* Zn2HgBeTe4 (space group P-4m2): DFT-HSE06 calculated band gap 1.70 eV
* Sr4SSe3 (space group Pmmm): DFT-r2SCAN (remark: without LO-TO splitting) top optical phonon 209 cm⁻¹
* Cu2InAlTe4 (space group I-4): DFT-r2SCAN volume 28.8 Å³ per atom
* CaKSb (space group P63/mmc): DFT-r2SCAN calculated smallest direct gap 1.267 eV
* GaCoFeV (space group F-43m), (001)-plane biaxial strain: +1.6%: PBEsol+SOC calculated band gap 0.00 eV
* NaZrAsO5 (space group C2/c): DFT-HSE06 bulk modulus 67 GPa
* Sc6CuAuIn4 (space group I4/mmm), +3% biaxial strain in the (001) plane: DFT-PBEsol volume 20.6 Å³ per atom
* GeSi2 (space group P-3m1), +3% biaxial strain in the (0001) plane: GFN1-xTB (tight binding) volume 23.8 Å³ per atom
* PtPdBa2H8 (space group C2/m): SCAN+rVV10 energy of formation -0.61 eV per atom
* Ba4SbTe2I (space group I4/mmm), constrained to the Ba4SbTe2Br lattice: DD-r2SCANH calculated smallest direct gap 1.571 eV
* AgSrO2 (space group P4/mmm): DFT-PBEsol bulk modulus 106 GPa
* Sb2GeO5 (space group Cmc21): DFT-HSE06 calculated smallest direct gap 3.614 eV
* potassium oxide (space group Pnma): DFT-PBEsol bulk modulus 26 GPa
* BiGaMg2O6 (space group R3): DFT-HSE06 calculated smallest direct gap 3.001 eV
* BiCdSbF8 (space group Cm), constrained to the MgBiSbF8 lattice: HSE06+D3(BJ) (remark: without LO-TO splitting) top optical phonon 572 cm⁻¹
* BiSnInAu3 (space group R3): HISS+SOC density of states within about 0.2 eV of the Fermi level 0.297 states/eV per atom